Calculated properties

RbInO$_2$(100) surface (Pna2$_1$, orthorhombic)
functional: DFT (r2SCAN)
surface energy: 0.71 J/m2